First-principles data

| Formula | System | Method | Remark | Result |
|---|---|---|---|---|
| amorphous C96H54 (a-C:H, [H] = 36 at.%) | one CO2 molecule, site of lowest insertion energy in one supercell, nearest atom of the unperturbed glass 2.8 Å from its center, tightest contact O–H 2.45 Å, thermal motion neglected | r2SCAN+rVV10 | the glass is a bond-switching model; for the intact gas, which may also react with the glass | largest harmonic wavenumber of the guest species with the host immobilized 2400 1/cm; 2nd highest harmonic vibrational wavenumber of the guest in the rigid glass 1350 1/cm; 3rd highest guest harmonic frequency in the frozen-host approximation 630 1/cm; 4th highest harmonic normal-mode frequency of the gas species with the glass network fixed 630 1/cm; 5th highest harmonic normal-mode frequency of the gas species with the glass network fixed 110 1/cm; 6th highest harmonic normal-mode frequency of the gas species with the glass network fixed 80 1/cm |
| porous organosilicate glass (SiCOH) with a CH3:Si ratio of 2:3 (Si27C18O45H54 model) | one NH3 molecule, transition state with closest guest–host pair H···O at 2.36 Å, in one cell's bottleneck centred 2.69 Å from the nearest atom of the glass without the guest | r2SCAN+rVV10 | the glass is a bond-switching model; the top is approximate, as no saddle converged | 7th highest harmonic normal-mode frequency of the gas species with the glass network fixed 260 1/cm; 8th highest harmonic normal-mode frequency of the gas species with the glass network fixed 150 1/cm; 9th highest harmonic normal-mode frequency of the gas species with the glass network fixed 110 1/cm; 10th highest harmonic normal-mode frequency of the gas species with the glass network fixed 90 1/cm |
| amorphous Si40C44H60 (SiC:H, [H] = 42 at.%) | one Ar atom, site of lowest insertion energy in one supercell, nearest atom of the unperturbed glass 2.3 Å from its center, tightest contact Ar–H 2.39 Å, thermal motion neglected | r2SCAN+rVV10 | the glass is a bond-switching model | largest harmonic wavenumber of the guest species with the host immobilized 150 1/cm; 2nd highest harmonic vibrational wavenumber of the guest in the rigid glass 90 1/cm; 3rd highest guest harmonic frequency in the frozen-host approximation 60 1/cm |
| Si36O75H6 model of amorphous SiO2 with a 1:6 OH-to-Si ratio | one CO2 molecule, at the TS, bottleneck of one cell, ring = 10 Si + 10 O, d(bottleneck center–nearest atom) = 2.44 Å in the unperturbed host, guest–host d_min = 2.59 Å for C···O | r2SCAN+rVV10 | the glass is a bond-switching model | largest harmonic wavenumber of the guest species with the host immobilized 2430 1/cm; 2nd highest harmonic vibrational wavenumber of the guest in the rigid glass 1360 1/cm; 3rd highest guest harmonic frequency in the frozen-host approximation 630 1/cm; 4th highest harmonic normal-mode frequency of the gas species with the glass network fixed 620 1/cm; 5th highest harmonic normal-mode frequency of the gas species with the glass network fixed 230 1/cm; 6th highest harmonic normal-mode frequency of the gas species with the glass network fixed 220 1/cm |
| B/P co-doped amorphous silica (3 B and 2 P per 14 Si, Si28B6P4O75 supercell) | one CO molecule, static structure, most stable location in one simulation box, center-to-nearest-atom distance in undisturbed glass: 3.03 Å, shortest O···O contact: 2.83 Å | r2SCAN+rVV10 | the glass is a bond-switching model | largest harmonic wavenumber of the guest species with the host immobilized 2190 1/cm; 2nd highest harmonic vibrational wavenumber of the guest in the rigid glass 190 1/cm; 3rd highest guest harmonic frequency in the frozen-host approximation 140 1/cm; 4th highest harmonic normal-mode frequency of the gas species with the glass network fixed 120 1/cm; 5th highest harmonic normal-mode frequency of the gas species with the glass network fixed 100 1/cm; 6th highest harmonic normal-mode frequency of the gas species with the glass network fixed 90 1/cm |
| PSG with a cation fraction P/(P + Si) of 1/9 (model Si32P4O74) | one NH3 molecule, site of lowest insertion energy in one supercell, nearest atom of the unperturbed glass 2.22 Å from its center, tightest contact H–O 1.91 Å, thermal motion neglected | r2SCAN+rVV10 | the glass is a bond-switching model | largest harmonic wavenumber of the guest species with the host immobilized 3520 1/cm; 2nd highest harmonic vibrational wavenumber of the guest in the rigid glass 3360 1/cm; 3rd highest guest harmonic frequency in the frozen-host approximation 3300 1/cm; 4th highest harmonic normal-mode frequency of the gas species with the glass network fixed 1650 1/cm; 5th highest harmonic normal-mode frequency of the gas species with the glass network fixed 1620 1/cm; 6th highest harmonic normal-mode frequency of the gas species with the glass network fixed 1330 1/cm |
| densified amorphous SiO2 network | one CH4 molecule, at the TS, bottleneck of one cell, ring = 7 Si + 7 O, d(bottleneck center–nearest atom) = 1.84 Å in the unperturbed host, guest–host d_min = 1.99 Å for H···O | r2SCAN+rVV10 | the glass is a bond-switching model | 7th highest harmonic normal-mode frequency of the gas species with the glass network fixed 1410 1/cm; 8th highest harmonic normal-mode frequency of the gas species with the glass network fixed 1400 1/cm; 9th highest harmonic normal-mode frequency of the gas species with the glass network fixed 1390 1/cm; 10th highest harmonic normal-mode frequency of the gas species with the glass network fixed 740 1/cm; 11th highest harmonic normal-mode frequency of the gas species with the glass network fixed 560 1/cm; 12th highest harmonic normal-mode frequency of the gas species with the glass network fixed 500 1/cm |
| hydrogenated amorphous silicon (a-Si:H) containing 10% hydrogen (H12Si108 supercell) | one HF molecule, at one cell's bottleneck, in a ring of 16 Si atoms, centred 1.39 Å from the nearest atom of the undisturbed glass, closest contact H to H 1.22 Å, at the transition state | r2SCAN+rVV10 | a learned potential made the glass; for the intact gas, which may also react with the glass | largest harmonic wavenumber of the guest species with the host immobilized 3110 1/cm; 2nd highest harmonic vibrational wavenumber of the guest in the rigid glass 690 1/cm; 3rd highest guest harmonic frequency in the frozen-host approximation 560 1/cm; 4th highest harmonic normal-mode frequency of the gas species with the glass network fixed 330 1/cm; 5th highest harmonic normal-mode frequency of the gas species with the glass network fixed 180 1/cm |
| amorphous SiOₓ with x = 1.5 (modelled as Si44O66) | one H2O molecule, at one cell's bottleneck, in a ring of 7 Si and 6 O atoms, centred 1.92 Å from the nearest atom of the undisturbed glass, closest contact H to O 1.60 Å, at the transition state | r2SCAN+rVV10 | the glass is a bond-switching model | largest harmonic wavenumber of the guest species with the host immobilized 3610 1/cm; 2nd highest harmonic vibrational wavenumber of the guest in the rigid glass 3530 1/cm; 3rd highest guest harmonic frequency in the frozen-host approximation 1650 1/cm; 4th highest harmonic normal-mode frequency of the gas species with the glass network fixed 720 1/cm; 5th highest harmonic normal-mode frequency of the gas species with the glass network fixed 640 1/cm; 6th highest harmonic normal-mode frequency of the gas species with the glass network fixed 570 1/cm |
| HfSiO4 (amorphous) | one H2O molecule, saddle point at the diffusion bottleneck in one simulation cell, ring of 2 Hf + 5 Si + 7 O, center 1.82 Å from the nearest unperturbed host atom, closest contact d(H–O) = 1.77 Å | r2SCAN+rVV10 | a learned potential made the glass; for the intact gas, which may also react with the glass | 7th highest harmonic normal-mode frequency of the gas species with the glass network fixed 300 1/cm; 8th highest harmonic normal-mode frequency of the gas species with the glass network fixed 230 1/cm |
| organosilicate glass (SiCOH) with 25% of the bridging O atoms replaced by CH2 (Si32C16O48H32 supercell) | one triplet O2 molecule, at one cell's bottleneck, in a ring of 8 Si, 2 C and 6 O atoms, centred 2.11 Å from the nearest atom of the undisturbed glass, closest contact O to H 2.23 Å, at the transition state | r2SCAN+rVV10 | the glass is a bond-switching model; the search can miss sites where the gas takes an electron or reacts | largest harmonic wavenumber of the guest species with the host immobilized 1630 1/cm; 2nd highest harmonic vibrational wavenumber of the guest in the rigid glass 270 1/cm; 3rd highest guest harmonic frequency in the frozen-host approximation 240 1/cm; 4th highest harmonic normal-mode frequency of the gas species with the glass network fixed 200 1/cm; 5th highest harmonic normal-mode frequency of the gas species with the glass network fixed 170 1/cm |
| amorphous TiO2 | one Ne atom, at one cell's lowest site, centred 2.27 Å from the nearest atom of the undisturbed glass, closest contact Ne to O 2.43 Å, at rest | r2SCAN+rVV10 | a learned potential made the glass | largest harmonic wavenumber of the guest species with the host immobilized 220 1/cm; 2nd highest harmonic vibrational wavenumber of the guest in the rigid glass 170 1/cm; 3rd highest guest harmonic frequency in the frozen-host approximation 120 1/cm |